Computed values

HF adsorbed on I-precovered Ru(0001) with 5.9 I atoms per nm², simulation cell of 1.02 nm² in the surface plane; r²SCAN+rVV10//rev-vdW-DF2 (remark: the same calculation in rev-vdW-DF2 missed its lab check on clean surfaces); E_ad (negative = bound): -0.49 eV; weakening of adsorption relative to the clean surface (positive if weaker): -0.17 eV
aqueous equilibrium [B(OH)4]⁻ + H3PO4 ⇌ [B(HPO4)(OH)2]⁻ + 2 H2O, ligand, in any protonation state: phosphate; LC-ωPBE-D3(BJ)/SMD//B3LYP-D4 with no outer waters (remark: not checked against measurements, and ωB97M-V/SMD's mean absolute error on binding constants is 8.1 log units); logarithm of the equilibrium constant (log_10 K) at 25 °C: 12.2
R-stacked bilayer MoSe2 sliding from the AbA BcB to the AbA CaC configuration, strain: +4% biaxial, stacking order: bottom → top, anions: uppercase; optB86b-vdW (remark: not checked against measurements; sensitive to the choice of valence shells); Frenkel-Kontorova shear soliton energy: 0.850 eV/nm; energy per unit length of a tensile strain soliton (FK model): 1.370 eV/nm; tensile domain wall width (Frenkel-Kontorova model): 5.14 nm
amorphous In-Ga-Zn oxide (In:Ga:Zn = 2:2:1), Zn atom (bonded to 4 O at 1.91 to 2.07 Å), defect-free, quenched sample 8; r2SCAN (remark: such values missed their lab check; a learned potential made the glass); ⁶⁷Zn NMR quadrupolar coupling parameter C_Q: 19.6 MHz; EFG asymmetry parameter η: 0.62
zinc-blende GaSb [F-43m], interstitial Ni, with the pure elements as reservoirs; rev-vdW-DF2 with HSE06 band edges (remark: an unsure finite-size correction; a lower state may be missing; not checked against measurements); formation energy ΔE_f with the Fermi level at the center of the bandgap: 1.32 eV; energetically most favorable charge state, Fermi level halfway between VBM and CBM: 0.00 e
polar orthorhombic (Pca21) ZrO2 with Sr on 3.12% of the cation sites and compensating vacancies on 1.56% of the O sites, clamped to the polar phase's (111) plane at 0% biaxial strain, in its own lowest orientation, one quasi-random Zr31SrO63 cell; r2SCAN (remark: not checked against measurements); smallest pseudocubic lattice constant: 5.078 Å; length of the middle pseudocubic axis: 5.120 Å; longest edge of the pseudocubic cell: 5.296 Å
SiCl2CH2CHCH2(a) → CH2CHCH2(a) + SiCl2(a) at the Si-terminated NiSi2(111) surface; RPBE//rev-vdW-DF2; energy barrier for the surface reaction from the adsorbed initial state: 1.24 eV
the gas-phase dissociative ionization e⁻ + SiMe2(iPr) → SiMe(iPr) + CH3⁺ + 2 e⁻; B2GP-PLYP-D3(BJ)//ωB97X-D3(BJ) (remark: not checked against measurements); E_th (thermochemical, 0 K): 12.48 eV
gaseous GaCpMe2⁻, doublet, rearranged, anion of: (cyclopentadienyl)dimethylgallium; ωB97X-D3(BJ); shortest Ga–C distance: 2.012 Å
one Hf atom on a substrate-free 1T-HfS2 single layer with an isolated S vacancy in the upper atomic plane of S; rev-vdW-DF2 on r²SCAN+rVV10 geometries (remark: the same calculation in r2SCAN+rVV10 missed its lab check); energy at the penetration transition state, referenced to the free atom: -2.89 eV; transition-state energy of through-layer migration, adatom on the pristine layer as reference: 2.02 eV
3-atom Co nucleus on H-terminated Si(111) (1 H per top Si), lowest-energy configuration found, surface reaction allowed; r²SCAN+rVV10 (remark: this method missed its lab check; it reacts with the surface, and a lower structure may well be missing; the reference is hcp Co, though this method puts fcc lower); E/atom above the bulk metal: 1.35 eV
low quartz (silicon dioxide), nearest-neighbor H_i–P_Si pair, charge +1, spin 1/2, about C1 symmetry, nucleus: O with 1 P at 1.55 Å and 1 Si at 1.69 Å, 1.55 Å from the atom with the most spin; HSE06 (remark: this charge is never the stable one); p-projected spin magnetization within the atom's PAW sphere: 0.090 electrons
H2Se on clean Ir(111), adsorbed without dissociation, 0.98/nm²; rev-vdW-DF2 (remark: the same calculation in r2SCAN+rVV10 missed its lab check; at best metastable, as a reacted form is lower in r2SCAN+rVV10); energy of adsorption, negative when adsorption is favorable: -1.13 eV
molybdenum pentachloride [P-1]; rev-vdW-DF2 (remark: has imaginary modes; open d shells are described poorly without a U); minimum Cl-Cl distance: 3.251 Å; minimum Cl-Mo distance: 2.258 Å
the reaction CH3CO* → CH2CO* + H* on Rh(111); RPBE//rev-vdW-DF2; energy barrier for the surface reaction from the adsorbed initial state: 1.00 eV
3R-molybdenum disulphide, point defect P_i, at the chemical-potential limit giving the lowest formation energy, Δμ(P) = 0 eV (elemental reference); r²SCAN+rVV10 with HSE06 band edges (remark: a lower state may be missing; an unsure finite-size correction; not checked against measurements); formation energy (charge +3, Fermi level at VBM): 3.25 eV
gaseous Mn(OH)2, name: dihydroxomanganese; B2GP-PLYP-D3(BJ)//ωB97X-D3(BJ) (remark: not checked against measurements; spin-contaminated); first vertical ionization energy: 10.08 eV; vertical electron affinity: 0.45 eV; EA (adiabatic): 0.60 eV; anion vertical electron detachment energy (VEDE): 0.71 eV
GaN(10-10) passivated with NH2 on Ga and H on N, one on each top-layer atom, reaction N-GaMe2* + H → N-GaMe(CH2)* + H2 (hydrogen abstraction by a radical; following N-H* + GaMe3 → N-GaMe2* + CH4; the grafted Ga is bonded to one N and one NH2 of the surface), 0.99 nm² slab cell; r²SCAN+rVV10; ZPE correction to the activation barrier, relative to the adsorbed state: -0.12 eV; zero-point vibrational energy (ZPVE) correction to the TS energy, relative to the separated reactants: -0.05 eV; zero-point vibrational contribution to ΔE_ads in the pre-reaction state: 0.07 eV; ZPE contribution to the overall reaction energy, with reactants and products both at infinite separation: -0.09 eV
amorphous InGaZnO4 quenched at 270 K/ps, O atom (bonded to 1 In, 1 Ga and 2 Zn at 1.87 to 2.16 Å), pristine, quenched model 1; HSE06 on r²SCAN geometries (remark: such values missed their lab check; a learned potential made the glass; the sign means little, as η is near 1); ¹⁷O quadrupolar coupling constant C_Q: 3.40 MHz
asymmetric 48.2° grain boundary (5 -7 1)/(-1 -1 1) (Σ15) in CsCl-type IrAl; r2SCAN; largest interstitial site radius, center to nearest nucleus: 2.20 Å
gas-phase dissociation PH2(OMe) → PH(OMe) + H; PBE0-D3(BJ)//ωB97X-D3(BJ) (remark: not checked against measurements); bond dissociation energy D_0: 3.16 eV
gas-phase reaction Hf(N(CH3)2)3Cp + SiH3NHSiH3 → Hf(N(SiH3)2)(N(CH3)2)2Cp + HN(CH3)2, second reactant: a molecular model of an imide bridge; surface modeled: silicon nitride; transition-state theory with Eckart tunneling on ωB97M-V//ωB97X-D3(BJ) (remark: not checked against measurements); high-pressure-limit log₁₀(reaction efficiency per collision) at 100 °C: -10.2; high-pressure-limit log₁₀(reaction efficiency per collision) at 200 °C: -9.7; high-pressure-limit log₁₀(reaction efficiency per collision) at 300 °C: -9.4; high-pressure-limit log₁₀(reaction efficiency per collision) at 400 °C: -9.1
intermediate in the aqueous cleavage of the Si-C bond of Si(CH2SiH3)F2-CH2SiH3 (a cluster model of SiC or SiCO) by OH⁻, 3 further explicit waters, etchant at 1 mol/L, associative path; at this point: adduct; ωB97M-V/SMD//B3LYP-D4; WBI of the Si–C bond to the leaving group: 0.76; IAO atomic charge at the Si centre: 1.75 e; leaving C atom charge (IAO): -1.10 e; Si-O Wiberg bond order (new bond): 0.66
CH2NCH adsorbed on the Si-terminated CoSi2(111) surface; rev-vdW-DF2 (remark: this method missed its lab check); reaction energy to form it from the gases CH4, NH3 and H2: 2.94 eV
gas-phase EI fragmentation pathway GaH(OH) + e⁻ → Ga(OH) + H⁺ + 2e⁻; B2GP-PLYP-D3(BJ)//ωB97X-D3(BJ) (remark: not checked against measurements); E_th (thermochemical, 0 K): 14.56 eV
interstitial Ba in organosilicate glass (SiCOH) with a CH3/Si ratio of 2/3, E_F at midgap; HSE06 on r²SCAN geometries (remark: not checked against measurements; the glass is a bond-switching model); thermodynamically stable charge state: 2 e
gas-phase ion-pair formation e⁻ + Rh(Me-amd)(C2H4) → Rh(Me-amd)⁻ + C2H4⁺ + e⁻, Me-amd: N,N'-dimethylacetamidinato; B2GP-PLYP-D3(BJ)//ωB97X-D3(BJ) (remark: not checked against measurements; a ground state's spin is unsure); E_th (thermochemical, 0 K): 12.16 eV
amorphous In-Ga-Zn oxide (In:Ga:Zn = 2:1:2), O atom (bonded to 2 In and 2 Zn; 2.70 Å from the defect) at interstitial H (charge -1; as H on metal; nearest metals Zn at 1.8 Å, In at 1.9 Å, Zn at 2.4 Å, In at 3.3 Å and Zn at 3.4 Å); HSE06 on r²SCAN geometries (remark: such values missed their lab check; a learned potential made the glass; usually not the lowest form at this charge); ¹⁷O quadrupolar coupling constant C_Q: -2.95 MHz
CaF2 [Fm-3m], interstitial Ta; DD-RSH-CAM (remark: this charge state isn't settled); nearest-neighbour Ta–F distance, charge state -1: 2.16 Å
the reaction HN(CH3)2* → N(CH3)2* + H* on Si-terminated tetragonal WSi2(112); harmonic transition-state theory on rev-vdW-DF2 (remark: this method missed its lab check on barriers); 200 °C forward rate constant, log10(k/s⁻¹): 4.7; 300 °C forward rate constant, log10(k/s⁻¹): 6.1; 400 °C forward rate constant, log10(k/s⁻¹): 7.2; lg(k_rev/s⁻¹) at 300 °C, site-normalised, unit coverages: 0.3; log10 of the reactive sticking coefficient at 300 °C: 0.0
O-site F dopant in amorphous InGaZnO (In/Ga/Zn = 1/3/6); DD-PBE0 (remark: a learned potential made the glass; not checked against measurements); RMS deviation of the O vacancy filling reaction energy from its site average (source ½F2, q = 0 unfilled and +1 filled, electron chemical potential at the CBM): 0.34 eV; RMS deviation of the O vacancy filling reaction energy from its site average (source ½F2, q = +2 unfilled and +1 filled, electron chemical potential at the CBM): 0.36 eV
hydrogenated amorphous silicon nitride (SiN:H) with 20% H (modelled as Si44N62H26), reaction Si-N + H2S → Si-SH + H-N of one molecule with one Si-N bond, at one 1.75 Å bond picked as typical, with the attacked Si bonded to 4 N, and the leaving N to 3 Si at angles of 112° and 124° to the bond; rev-vdW-DF2 on r²SCAN+rVV10 geometries (remark: the same calculation in r2SCAN+rVV10 missed its lab check on reaction energies; the glass is a bond-switching model; other bonds change too; the attacked bond doesn't fully break); reaction energy relative to the gas-phase molecule and the pristine glass (negative = exothermic): 5.14 eV